InNaP [P-1] | PBEsol | Hill-averaged shear modulus GH: 15.76 GPa | Hill Young's modulus EH: 41.00 GPa | polycrystalline Poisson's ratio ν (Hill average): 0.301 | polycrystalline longitudinal elastic wave velocity vl: 3.834 km/s | vt (polycrystal): 2.045 km/s | Debye temperature ΘD from the average sound velocity: 233.2 K
CaGaIrSn [Cmc21] | PET-OMAD-S (machine-learned potential) | Hill-averaged shear modulus GH: 35.20 GPa | Hill Young's modulus EH: 91.30 GPa | polycrystalline Poisson's ratio ν (Hill average): 0.297 | polycrystalline longitudinal elastic wave velocity vl: 3.744 km/s | vt (polycrystal): 2.013 km/s | Debye temperature ΘD from the average sound velocity: 246.1 K
Pd4CoNi3Ge4 [I-42m] | SevenNet-l3i5 (machine-learned potential) | Hill-averaged shear modulus GH: 32.24 GPa | Hill Young's modulus EH: 90.91 GPa | max. Γ phonon freq. (computed cell): 295.5 cm-1 | formation energy referenced to the P4/nmm phases of PdNiGe and PdCoGe: -11.28 meV per atom | polycrystalline Poisson's ratio ν (Hill average): 0.410 | polycrystalline longitudinal elastic wave velocity vl: 4.723 km/s
Fe4Ni2Pd [P-1] | MACE-MPA-0 (machine-learned potential) | Hill-averaged shear modulus GH: 52.09 GPa | Hill Young's modulus EH: 140.3 GPa | max. Γ phonon freq. (computed cell): 219.7 cm-1 | polycrystalline Poisson's ratio ν (Hill average): 0.347 | polycrystalline longitudinal elastic wave velocity vl: 5.074 km/s | vt (polycrystal): 2.456 km/s
C7NV8W4Zr4 [Fmm2] | MACE-MPA-0 (machine-learned potential) | Hill-averaged shear modulus GH: 116.2 GPa | Hill Young's modulus EH: 301.9 GPa | max. Γ phonon freq. (computed cell): 693.8 cm-1 | formation energy referenced to the Pmma phases of ZrV2WN2 and ZrV2WC2: 12.94 meV per atom | polycrystalline Poisson's ratio ν (Hill average): 0.299 | polycrystalline longitudinal elastic wave velocity vl: 6.753 km/s
Mg2SiSnSr [I4mm] | PET-MAD-S 1.6 (machine-learned potential) | Hill-averaged shear modulus GH: 34.07 GPa | Hill Young's modulus EH: 81.97 GPa | elastic stiffness constant C11: 100.3 GPa | elastic stiffness constant C12: 9.47 GPa | elastic stiffness constant C13: 24.79 GPa | elastic stiffness constant C33: 96.00 GPa
Fe7Mn [I4/mmm] | MACE-MPA-0 (machine-learned potential) | Hill-averaged shear modulus GH: 85.87 GPa | Hill Young's modulus EH: 217.2 GPa | elastic stiffness constant C11: 292.7 GPa | elastic stiffness constant C12: 49.51 GPa | elastic stiffness constant C13: 120.8 GPa | elastic stiffness constant C33: 216.8 GPa
Fe4Ni3Pt [I4/mmm] | EAM (force field) | Hill-averaged shear modulus GH: 50.04 GPa | Hill Young's modulus EH: 135.9 GPa | max. Γ phonon freq. (computed cell): 293.9 cm-1 | formation energy referenced to the P4/mmm phases of FePt and FeNi: 0.104 meV per atom | polycrystalline Poisson's ratio ν (Hill average): 0.358 | polycrystalline longitudinal elastic wave velocity vl: 4.577 km/s
As5P3 [P1] | rVV10 | Hill-averaged shear modulus GH: 15.83 GPa | Hill Young's modulus EH: 40.77 GPa | max. Γ phonon freq. (computed cell): 341.1 cm-1 | mixing energy relative to P and As in the Cmce structure: 35.49 meV per atom | polycrystalline Poisson's ratio ν (Hill average): 0.288
In3O14ScSi4 [R-3m] | SevenNet-0 (machine-learned potential) | Hill-averaged shear modulus GH: 95.27 GPa | Hill Young's modulus EH: 251.6 GPa | max. Γ phonon freq. (computed cell): 829.3 cm-1 | polycrystalline Poisson's ratio ν (Hill average): 0.320 | polycrystalline longitudinal elastic wave velocity vl: 8.027 km/s | vt (polycrystal): 4.127 km/s
Pd8Pt [I4/mmm] | PET-OMAD-S (machine-learned potential) | Hill-averaged shear modulus GH: 40.26 GPa | Hill Young's modulus EH: 113.6 GPa | elastic stiffness constant C11: 285.9 GPa | elastic stiffness constant C12: 152.4 GPa | elastic stiffness constant C13: 201.3 GPa | elastic stiffness constant C33: 235.4 GPa
Ag3AuCd2O8 [P-1] | MACE-MPA-0 (machine-learned potential) | Hill-averaged shear modulus GH: 35.46 GPa | Hill Young's modulus EH: 94.38 GPa | max. Γ phonon freq. (computed cell): 542.9 cm-1 | formation energy referenced to the I41/a phases of Ag2CdO4 and Au2CdO4: -3.335 meV per atom | polycrystalline Poisson's ratio ν (Hill average): 0.331 | polycrystalline longitudinal elastic wave velocity vl: 4.211 km/s
CrRh2 [P63/mmc] | PET-OMat-S (machine-learned potential) | Hill-averaged shear modulus GH: 134.1 GPa | Hill Young's modulus EH: 338.8 GPa | elastic stiffness constant C11: 457.1 GPa | elastic stiffness constant C12: 162.1 GPa | elastic stiffness constant C13: 116.2 GPa | elastic stiffness constant C33: 447.6 GPa
IKO6Pt [P312] | PBEsol | Hill-averaged shear modulus GH: 26.98 GPa | Hill Young's modulus EH: 69.88 GPa | elastic stiffness constant C11: 172.8 GPa | elastic stiffness constant C12: 87.58 GPa | elastic stiffness constant C13: 20.51 GPa
MoTa3W4 [P4/mmm] | PET-OMAD-S (machine-learned potential) | Hill-averaged shear modulus GH: 78.07 GPa | Hill Young's modulus EH: 211.6 GPa | elastic stiffness constant C11: 356.2 GPa | elastic stiffness constant C12: 191.0 GPa | elastic stiffness constant C13: 188.0 GPa | elastic stiffness constant C33: 349.6 GPa
Cu5Ni6W [Cmmm] | SevenNet-l3i5 (machine-learned potential) | Hill-averaged shear modulus GH: 59.34 GPa | Hill Young's modulus EH: 159.6 GPa | max. Γ phonon freq. (computed cell): 251.5 cm-1 | polycrystalline Poisson's ratio ν (Hill average): 0.344 | polycrystalline longitudinal elastic wave velocity vl: 4.970 km/s | vt (polycrystal): 2.420 km/s
Bi3SbSe8 [P1] | PET-MAD-S 1.6+D3(BJ) (machine-learned potential) | Hill-averaged shear modulus GH: 8.72 GPa | Hill Young's modulus EH: 23.29 GPa | max. Γ phonon freq. (computed cell): 256.9 cm-1 | formation energy referenced to the C2/m phases of SbSe2 and BiSe2: 0.677 meV per atom | polycrystalline Poisson's ratio ν (Hill average): 0.336
Ba4O15SrTa4 [P-3m1] | SevenNet-l3i5 (machine-learned potential) | Hill-averaged shear modulus GH: 55.84 GPa | Hill Young's modulus EH: 144.3 GPa | elastic stiffness constant C11: 219.6 GPa | elastic stiffness constant C12: 78.66 GPa | elastic stiffness constant C13: 70.23 GPa | elastic stiffness constant C33: 173.5 GPa
ordered SrCuInSe1.5S1.5 [Cm] | PET-OMat-S (machine-learned potential) | Hill-averaged shear modulus GH: 18.33 GPa | Hill Young's modulus EH: 48.29 GPa | max. Γ phonon freq. (computed cell): 258.8 cm-1 | formation energy referenced to the Cmcm phases of SrCuInS3 and SrCuInSe3: 3.938 meV per atom | polycrystalline Poisson's ratio ν (Hill average): 0.317 | polycrystalline longitudinal elastic wave velocity vl: 3.608 km/s
InNi2SbZr2 [I-42d] | PET-OMat-S (machine-learned potential) | Hill-averaged shear modulus GH: 68.33 GPa | Hill Young's modulus EH: 169.3 GPa | elastic stiffness constant C11: 219.5 GPa | elastic stiffness constant C12: 53.83 GPa | elastic stiffness constant C13: 52.61 GPa | elastic stiffness constant C33: 214.4 GPa
CuPd8Si2 [Immm] | PET-MAD-S 1.6 (machine-learned potential) | Hill-averaged shear modulus GH: 51.48 GPa | Hill Young's modulus EH: 139.9 GPa | polycrystalline Poisson's ratio ν (Hill average): 0.359 | polycrystalline longitudinal elastic wave velocity vl: 4.786 km/s | vt (polycrystal): 2.247 km/s | Debye temperature ΘD from the average sound velocity: 309.7 K
H2Na6SeTe [Fm-3m] | MACE-MPA-0 (machine-learned potential) | Hill-averaged shear modulus GH: 19.06 GPa | Hill Young's modulus EH: 45.09 GPa | max. Γ phonon freq. (computed cell): 762.5 cm-1 | formation energy referenced to the Pm-3m phases of Na3TeH and Na3SeH: 10.01 meV per atom | polycrystalline Poisson's ratio ν (Hill average): 0.183 | polycrystalline longitudinal elastic wave velocity vl: 4.155 km/s
ordered Mg0.5Zn0.25Hg0.25Te [Pm] | PET-OMAD-S+D3(BJ) (machine-learned potential) | Hill-averaged shear modulus GH: 12.29 GPa | Hill Young's modulus EH: 33.65 GPa | max. Γ phonon freq. (computed cell): 280.7 cm-1 | formation energy referenced to the Pmn21 phases of MgHgTe2 and MgZnTe2: 1.670 meV per atom | polycrystalline Poisson's ratio ν (Hill average): 0.369 | polycrystalline longitudinal elastic wave velocity vl: 3.278 km/s
In4TeS3 [Pm] | PET-MAD-S 1.6+D3(BJ) (machine-learned potential) | Hill-averaged shear modulus GH: 18.64 GPa | Hill Young's modulus EH: 46.63 GPa | max. Γ phonon freq. (computed cell): 314.2 cm-1 | polycrystalline Poisson's ratio ν (Hill average): 0.251 | polycrystalline longitudinal elastic wave velocity vl: 3.195 km/s | vt (polycrystal): 1.843 km/s
GaLa5Se4 [I4/m] | MACE-MPA-0 (machine-learned potential) | Hill-averaged shear modulus GH: 32.37 GPa | Hill Young's modulus EH: 82.99 GPa | elastic stiffness constant C11: 133.5 GPa | elastic stiffness constant C12: 36.28 GPa | elastic stiffness constant C13: 20.06 GPa | elastic stiffness constant C33: 150.5 GPa
Ag2CdGeSTe3 [Ama2] | PET-OMat-S (machine-learned potential) | Hill-averaged shear modulus GH: 13.28 GPa | Hill Young's modulus EH: 35.70 GPa | max. Γ phonon freq. (computed cell): 286.2 cm-1 | polycrystalline Poisson's ratio ν (Hill average): 0.344 | polycrystalline longitudinal elastic wave velocity vl: 3.182 km/s | vt (polycrystal): 1.550 km/s
ordered Zr2ZnIn0.25Ga0.75 [Immm] | MACE-MPA-0 (machine-learned potential) | Hill-averaged shear modulus GH: 44.88 GPa | Hill Young's modulus EH: 116.6 GPa | max. Γ phonon freq. (computed cell): 212.4 cm-1 | polycrystalline Poisson's ratio ν (Hill average): 0.299 | polycrystalline longitudinal elastic wave velocity vl: 4.677 km/s | vt (polycrystal): 2.505 km/s
Ca2P2Sr [P-3m1] | PBEsol (remark: doubtful: it relaxed to a cell whose proportions differ from the given one's by over 8%) | Hill-averaged shear modulus GH: 23.82 GPa | Hill Young's modulus EH: 60.45 GPa | polycrystalline Poisson's ratio ν (Hill average): 0.269 | polycrystalline longitudinal elastic wave velocity vl: 5.237 km/s | vt (polycrystal): 2.945 km/s | Debye temperature ΘD from the average sound velocity: 322.1 K
PdTi5 [P2/m] | PET-OMAD-S (machine-learned potential) | Hill-averaged shear modulus GH: 21.58 GPa | Hill Young's modulus EH: 60.90 GPa | polycrystalline Poisson's ratio ν (Hill average): 0.411 | polycrystalline longitudinal elastic wave velocity vl: 4.882 km/s | vt (polycrystal): 1.897 km/s | Debye temperature ΘD from the average sound velocity: 254.3 K
ordered Ta0.6Nb0.4W [P2/m] | PBEsol | Hill-averaged shear modulus GH: 81.83 GPa | Hill Young's modulus EH: 222.0 GPa | polycrystalline Poisson's ratio ν (Hill average): 0.356 | polycrystalline longitudinal elastic wave velocity vl: 4.695 km/s | vt (polycrystal): 2.219 km/s | Debye temperature ΘD from the average sound velocity: 292.2 K
Ga2TeSe4 [C2/m] | PET-OMAD-S+D3(BJ) (machine-learned potential) | Hill-averaged shear modulus GH: 20.81 GPa | Hill Young's modulus EH: 51.02 GPa | max. Γ phonon freq. (computed cell): 297.3 cm-1 | polycrystalline Poisson's ratio ν (Hill average): 0.226
CaCu3PdZn2 [Fmm2] | PET-OMAD-S (machine-learned potential) | Hill-averaged shear modulus GH: 36.09 GPa | Hill Young's modulus EH: 96.76 GPa | max. Γ phonon freq. (computed cell): 263.4 cm-1 | formation energy referenced to the I4/mmm phases of CaCu4Zn2 and CaPd4Zn2: -25.51 meV per atom | polycrystalline Poisson's ratio ν (Hill average): 0.341 | polycrystalline longitudinal elastic wave velocity vl: 4.447 km/s